First-principles data

α-cristobalite SiO2(101) surface with 4.9 single silanol groups per nm², O atom (in C10H24N3O3W; bonded to O and C) of the adsorbed product of the step O-W(NtBu)2(NMe2)* + O3 → O-W(NtBu)2(NMeCH2-OOOH)* (earlier: W(NtBu)2(NMe2)2 binds at O-H and loses NMe2 as HNMe2), surface concentration Γ = 0.61 nm⁻² by r2SCAN on r2SCAN+rVV10 geometries (remark: the product may have lower forms; less sure, as electrons probably drifted into a level that the hole pulls down) → Bader charge of O with the core hole (hole charge included) -0.29 e, number of electrons gained by the adsorbate on core-hole formation from Bader analysis, which overestimates the charge transfer 0.12
hydrolytic cleavage of the germanium–oxygen bond of the GeO2 model compound Ge(OH)3-OGe(OH)3 by H3O⁺ in aqueous acid, associative attack at 1 molar etchant, with 6 more water molecules included explicitly by ωB97M-V/SMD//B3LYP-D4 (remark: this method missed its lab check; probably too high, as the hydronium must stay beside the bond) → Gibbs free energy of the third intermediate (adduct) relative to the separated reactants at 25 °C 38.4 kJ/mol, ΔG(TS4) vs. separated reactants (Ge–O cleavage, 25 °C) 39.0 kJ/mol, ΔG of the product complex vs. separated reactants (25 °C) 20.3 kJ/mol
a-GaZnO (Ga:Zn = 1:5), O atom (bonded to 4 Zn; 2.69 Å from the defect) at an O vacancy holding one H (charge +1; as H on metal; the missing O was bonded to 5 Zn; nearest metals Zn at 2.1 Å, Zn at 2.1 Å, Zn at 2.4 Å, Zn at 2.4 Å and Zn at 2.8 Å) by DFT (r2SCAN) (remark: such values missed their lab check; a learned potential made the glass) → ¹⁷O quadrupolar coupling constant C_Q -3.13 MHz, asymmetry ηQ of the quadrupole coupling tensor 0.65
Ge replacing Cu at the (211) twin in θ CuAl2, segregation site: most open Cu, boundary area per solute atom = 0.74 nm² by DFT (r2SCAN) (remark: not checked against measurements) → E_seg relative to a substitutional site in bulk CuAl2 (negative if bound) 0.09 eV
amorphous In-Ga oxide (In:Ga = 2:1), O atom (neighbours Ga at 1.88 Å (which has 5 O), In at 2.11 Å (6 O), In at 2.11 Å (6 O); 3.14 Å from the defect) at interstitial H (charge -1; as H on metal; nearest metals In at 1.8 Å, Ga at 2.5 Å, Ga at 2.8 Å, Ga at 2.9 Å and Ga at 3.0 Å) by LAK ΔSCF on r2SCAN geometries (remark: not checked against measurements; a learned potential made the glass; usually not the lowest form at this charge; includes a lasting rearrangement of the glass; without the cell's charged background, about 0.2 eV higher per unit of positive charge) → O 1s core-level binding energy shift relative to the O average in the defect-free film -0.44 eV
OH2_Se defect in free-standing single-layer 2H-WSe2 by hybrid DFT (HSE06) (remark: the same atoms are lower as another defect; a lower bound, as the guest's own compounds aren't counted; not checked against measurements) → E_form (neutral), W-rich, O from O2(g) and H from H2(g) -0.55 eV, E_form (neutral), Se-rich, O from O2(g) and H from H2(g) 0.42 eV
disilicon dinitride oxide [Cmc2_1], Co dopant on a Si site (Co_Si), charge 0, spin 5/2, about C1 symmetry, nucleus: Co with 1 O at 1.78 Å and 3 N at 1.81 to 1.84 Å, part of the defect and with the most spin by DD-PBE0 on HSE06 geometries (remark: transition-metal guests' couplings missed their lab check; the orbital term is left out, and may be large) → isotropic hyperfine coupling constant of ⁵⁹Co -143 MHz, ⁵⁹Co anisotropic HFCC T (A∥ = a_iso + 2T) -7.46 MHz
hydroxylated β-Ga2O3(010), with 5.8 terminal OH and 5.8 bridging OH per nm², Cl atom (in AlCl2; bonded to Al) of the adsorbed product of the step O-H* + AlCl3 → O-AlCl2* + HCl, coverage 0.73 per nm² by HSE06 ΔSCF on r2SCAN+rVV10 geometries (remark: not checked against measurements; the product may have lower forms) → Cl 2p3/2 core-electron binding energy shift (ΔCEBE) relative to Cl bound to Al in an isolated AlCl3 molecule -3.08 eV
a Si vacancy near the interface of SiO2 on Si0.75Ge0.25(110) strained to Si, 2.6 Å into the Si0.75Ge0.25 from interface 2, at a site bonded to 2 Ge + 2 Si by TASK (remark: one site in one model; the same calculation in HSE06 missed its lab check) → ε(-1/-2) − E_VBM, Si0.75Ge0.25 0.78 eV
SiMe4 adsorbed on bare bixbyite In2O3(111), adsorbed as the whole molecule, 0.56 per square nanometre by HSE06-D3//r2SCAN+rVV10 (remark: not checked against measurements) → binding energy to the surface (negative if bound) -0.81 eV
amorphous indium gallium zinc oxide with an atomic ratio of In:Ga:Zn = 5:1:6, Zn atom (bonded to 3 O at 1.88 to 1.89 Å), no defects, quench #5 by HSE06 on r2SCAN geometries (remark: such values missed their lab check; a learned potential made the glass) → zinc-67 quadrupolar coupling C_Q 58.4 MHz
a 5-atom Re cluster on monolayer MoTe2, unreacted with the surface by rev-vdW-DF2 (remark: the same calculation in r2SCAN+rVV10 missed its lab check; rests on an intact structure that is metastable against reacting with the surface; the flat form isn't level) → energy of the heaped or upright form relative to the flat-lying form -1.83 eV
reaction Ti(CH3)2Cp2* + H* → Ti(CH3)Cp2* + CH4* on Si-terminated C54-TiSi2(111) precovered with 13.2 H per nm², periodic surface cell of 1.82 square nanometres by rev-vdW-DF2 (remark: this method missed its lab check on clean surfaces' barriers; the layer has a lower arrangement that the search missed; the surface itself rearranges; the search may have missed a lower arrangement of the layer; may include a further rebuilding of the surface; only an estimate, as no saddle converged; the clean surface's cell may differ in width) → ΔEa,app (covered − clean), with gas-phase reference states 0.16 eV
splitting of Si2H6* into 2 SiH3* on the silicon-terminated (210) plane of HfSi (b the shortest axis, a the longest) by optB88-vdW//rev-vdW-DF2 (remark: not checked against measurements; an adsorbate has partly split) → surface reaction energy ΔE, each adsorbate in its own cell 0.00 eV
Nb in place of one Al atom 4.2 Å below the Al/Ru-terminated RuAl(110) surface by RPBE on rescaled rev-vdW-DF2 geometries (remark: the same calculation in rev-vdW-DF2 missed its lab check on pure metals) → substitution energy E_sub (Nb on the Al site, elemental solid reference states) -0.18 eV
Mo(CH2CHCH2)Cp(CO)2 adsorbed on Mo(110) precovered with 9.1 NH per nm², 1.75 nm² cell by rev-vdW-DF2 (remark: this method missed its lab check on clean surfaces; the layer has a lower arrangement that the search missed) → ΔE_ads (negative for stable adsorption) -3.03 eV